MgZnCl4 (P2/m), sheet, 1 layer / PBE+D3(BJ) / average distance from each atom to its closest neighbor 2.483 angstrom / thickness between the outermost atoms 2.780 angstrom / a 3.584 angstrom / b-axis lattice constant 6.201 angstrom
α-cristobalite SiO2 (P41212), (100) surface, 10.0 Å film / PBEsol / average distance from each atom to its closest neighbor 1.595 angstrom / film thickness t from the outermost nuclear positions 9.623 angstrom / shortest interatomic distance 1.531 angstrom
indium iodide InI (Cmcm, orthorhombic), (001) facet, 9.3 Å thick film / r²SCAN / average distance from each atom to its closest neighbor 3.178 angstrom / film thickness t from the outermost nuclear positions 7.312 angstrom / shortest interatomic distance 3.125 angstrom
NbTiCN (R3m, rhombohedral), (11-20) facet, 4.6 Å thick film / PBEsol / average distance from each atom to its closest neighbor 2.077 angstrom / film thickness t from the outermost nuclear positions 3.166 angstrom / shortest interatomic distance 2.013 angstrom
Li-In compound LiIn (Pm-3m, cubic), (110) facet, 9.4 Å thick film / r²SCAN / average distance from each atom to its closest neighbor 2.972 angstrom / film thickness t from the outermost nuclear positions 8.141 angstrom / shortest interatomic distance 2.965 angstrom
ZnSnN2 (P-6m2), (11-20) surface, 7.3 Å film / PBEsol / average distance from each atom to its closest neighbor 2.047 angstrom / film thickness t from the outermost nuclear positions 5.632 angstrom / shortest interatomic distance 2.000 angstrom
Nb-W compound NbW (Cmme, orthorhombic), (010) facet, 9.1 Å thick film / PBEsol / average distance from each atom to its closest neighbor 2.720 angstrom / film thickness t from the outermost nuclear positions 6.838 angstrom / shortest interatomic distance 2.676 angstrom
Rh-Al compound RhAl3 (P-6m2, hexagonal), (11-20) facet, 4.4 Å thick film / PBEsol / average distance from each atom to its closest neighbor 2.519 angstrom / film thickness t from the outermost nuclear positions 2.913 angstrom / shortest interatomic distance 2.421 angstrom
ordered MgS0.5Se0.5 (R3m, rhombohedral), (11-20) facet, 10.3 Å thick film / PBE / average distance from each atom to its closest neighbor 2.464 angstrom / film thickness t from the outermost nuclear positions 8.817 angstrom / shortest interatomic distance 2.367 angstrom
PbSnSeTe (R3m), (11-20) surface, 6.6 Å film / r²SCAN / average distance from each atom to its closest neighbor 2.798 angstrom / film thickness t from the outermost nuclear positions 4.558 angstrom / shortest interatomic distance 2.534 angstrom
calcium aluminum lead silicide CaAl2PbSi (P3m1, trigonal), (11-20) facet, 6.5 Å thick film / PBE / average distance from each atom to its closest neighbor 2.680 angstrom / film thickness t from the outermost nuclear positions 5.505 angstrom / shortest interatomic distance 2.472 angstrom
CdI2-type HfSe2, freestanding sheet, 2L / PBE+D3(BJ) / average distance from each atom to its closest neighbor 2.669 angstrom / thickness between the outermost atoms 9.272 angstrom / average layer spacing d_avg 6.104 angstrom
TaS (P-6m2), (11-20) surface, 8.2 Å film / PBE / average distance from each atom to its closest neighbor 2.487 angstrom / film thickness t from the outermost nuclear positions 6.997 angstrom / shortest interatomic distance 2.437 angstrom
titanium niobium carbide TiNbC2 (R-3m, rhombohedral), (11-20) facet, 7.7 Å thick film / PBEsol / average distance from each atom to its closest neighbor 2.107 angstrom / film thickness t from the outermost nuclear positions 6.153 angstrom / shortest interatomic distance 2.025 angstrom
La-Ni-In compound La2Ni2In (P4/mbm, tetragonal), (101) facet, 5.2 Å thick film / PBE / average distance from each atom to its closest neighbor 2.554 angstrom / film thickness t from the outermost nuclear positions 4.056 angstrom / shortest interatomic distance 2.421 angstrom
D011 Al3Ni, (010) facet, 11.0 Å thick film / PBEsol / average distance from each atom to its closest neighbor 2.398 angstrom / film thickness t from the outermost nuclear positions 9.806 angstrom / shortest interatomic distance 2.344 angstrom